Simulation summary

When a free-standing (100) slab, 2.2 nm thick, of cubic tantalum nitride [Fm-3m] (10-atomic-layer-thick film) is calculated with PBEsol + non-self-consistent spin-orbit coupling on rescaled r2SCAN geometries, the density of states at the Fermi level is 0.346 states/(eV atom).
We ran DFT-r2SCAN on a suspended 1.06 nm diameter [001]-oriented nanowire of tetragonal titanium trialuminide [I4/mmm] (D0₂₂ phase, 48 atoms per 1D unit cell, Al36Ti12) (remark: partly reconstructed from the ideal cut; magnetic here, unlike the bulk, perhaps spuriously; functionals differ widely on its moments; another spin state competes) and found that its density of states at the Fermi level is 0.414 states/(eV atom).
We ran PBEsol on rescaled r2SCAN geometries on a free-standing (0001) slab, 3.02 nm thick, of hexagonal molybdenum phosphide [P-6m2] (ordered array of 5.5 oxygen adatoms per nm² on the upper face of 19 atomic layers ending in molybdenum on both sides) and found that its density of states at the Fermi level (per atom of the conductor) is 0.490 states/(eV atom).
When Ge randomly substituted for Ta in cubic tantalum [Im-3m] (6.0 defects per 100 lattice sites) is calculated with DFT-PBEsol, the density of states at the Fermi level is 1.1 states/(eV atom).
When a free-standing 0.58 nm diameter [111] nanowire of ScAl [Pm-3m] (8 atoms per repeat, as Al4Sc4) is calculated with DFT-r2SCAN (remark: partly reconstructed from the ideal cut; magnetic here, unlike the bulk, perhaps spuriously), the density of states at the Fermi level is 0.417 states/(eV atom).
We ran PBEsol on rescaled r2SCAN geometries on a free-standing (11-20) slab, 0.68 nm thick, of hexagonal ruthenium [P6_3/mmc] (5 atomic planes, ordered array of 5 O adatoms per nm² on the upper surface) (remark: functionals differ widely on its moments) and found that its density of states at the Fermi level (per atom of the conductor) is 1.40 states/(eV atom).
We ran PBEsol on rescaled r2SCAN geometries on a free-standing 1.06 nm thick (100) film of TiN [Fm-3m] (5 atomic layers, with 5.6 F atoms/nm² adsorbed in an ordered layer on the top face) and found that its density of states at the Fermi level (per atom of the conductor) is 0.466 states/(eV atom).
We ran PBEsol + non-self-consistent spin-orbit coupling on rescaled r2SCAN geometries on a free-standing (01-12) slab, 0.42 nm thick, of trigonal Al3Pt2 [P-3m1] (6-atomic-layer-thick film) and found that its density of states at the Fermi level is 0.433 states/(eV atom).
We ran LDA on PBEsol geometries on Ru36Al54N10 in the amorphous state (melt-quench model) (remark: a learned potential made the glass) and found that its density of states at the Fermi level is 0.45 states/(eV atom).
We ran PBEsol on rescaled r2SCAN geometries on a free-standing (112) slab, 0.47 nm thick, of tetragonal HfAl3 [I4/mmm] (D022-type, 2 atomic planes) and found that its density of states at the Fermi level is 0.284 states/(eV atom).
We ran DFT-PBEsol on Rh randomly substituted for W in cubic tungsten [Im-3m] (12.0 defects per 100 lattice sites) and found that its density of states at the Fermi level is 0.70 states/(eV atom).
When antisite mixing between the sublattices of hexagonal Al3Zr4 [P6/mmm] (long-range atomic order 0.75, ordered limit 1, random limit 0) is calculated with DFT-PBEsol, the density of states at the Fermi level is 0.75 states/(eV atom) and the energy above the perfect crystal is 0.138 eV/atom.
When randomly placed Zr atoms on Al sites in NiAl [Pm-3m] (11.8 per 100 lattice sites, or 24% of the Al sites) is calculated with DFT-PBEsol, the density of states at the Fermi level is 0.52 states/(eV atom).
When Zr randomly substituted for Cu in cubic copper [Fm-3m] (12.0 defects per 100 lattice sites) is calculated with r2SCAN on PBEsol geometries, the density of states at the Fermi level is 0.42 states/(eV atom).
We ran PBEsol on rescaled r2SCAN geometries on a free-standing (0001) slab, 0.52 nm thick, of trigonal Al3Pd2 [P-3m1] (5 atomic planes, both surfaces ending in Al 1.02 Å above the adjacent Pd plane as cut) and found that its density of states at the Fermi level is 0.273 states/(eV atom).
When a random distribution of aluminum vacancies in cubic trinickel aluminide [Pm-3m] (5.8 per 100 lattice sites, i.e. 23% of the Al sublattice, ferromagnetic initialization) is calculated with LDA on PBEsol geometries (remark: any ferromagnetism of this host is weak, and may not be real), the density of states at the Fermi level is 1.1 states/(eV atom).
We ran r2SCAN on PBEsol geometries on a random distribution of silicon vacancies in tetragonal lanthanum disilicide [I4_1/amd] (Si-site fraction 9%, overall site fraction 6.2/100) (remark: from only one cell) and found that its density of states at the Fermi level is 0.42 states/(eV atom).
When a free-standing (111) slab, 0.76 nm thick, of cubic cobalt monosilicide [P2_13] (asymmetric 12-layer slab, Co-terminated top cut 0.71 Å above the underlying Si layer, ordered N adlayer of 3 atoms nm⁻² on top) is calculated with DFT-r2SCAN (remark: magnetic here, unlike the bulk, perhaps spuriously; functionals differ widely on its moments), the density of states at the Fermi level (per atom of the conductor) is 0.325 states/(eV atom).
We ran r2SCAN on PBEsol geometries on randomly placed Os atoms on Si sites in OsSi [Pm-3m] (6.1 per 100 lattice sites, or 12% of the Si sites, begun with parallel moments) (remark: this functional tends to overestimate metals' moments; relaxed without spin) and found that its density of states at the Fermi level is 0.27 states/(eV atom).
When a suspended 0.45 nm diameter [001]-oriented nanowire of orthorhombic titanium disilicide [Cmcm] (4-atom TiSi3 repeat unit) is calculated with RPBE on rescaled r2SCAN geometries (remark: partly reconstructed from the ideal cut), the density of states at the Fermi level is 0.547 states/(eV atom).
When Hf randomly substituted for Al in cubic aluminum [Fm-3m] (2.9 defects per 100 lattice sites) is calculated with r2SCAN on PBEsol geometries, the density of states at the Fermi level is 0.40 states/(eV atom).
We ran r2SCAN on PBEsol geometries on randomly placed Ga atoms on Al sites in RuAl [Pm-3m] (25.0 per 100 lattice sites, or 50% of the Al sites) and found that its density of states at the Fermi level is 0.77 states/(eV atom).
We ran DFT-r2SCAN on a free-standing (101) slab, 0.39 nm thick, of tetragonal ditantalum silicide [I4/mcm] (6 atomic planes, both surfaces ending in Ta 0.34 Å above the adjacent Si plane as cut) and found that its density of states at the Fermi level is 0.841 states/(eV atom).
We ran PBEsol + non-self-consistent spin-orbit coupling on rescaled r2SCAN geometries on a free-standing (111) slab, 1.19 nm thick, of cubic gold [Fm-3m] (5 atomic planes, ordered array of 6.8 Cl adatoms per nm² on the upper surface) and found that its density of states at the Fermi level (per atom of the conductor) is 0.386 states/(eV atom).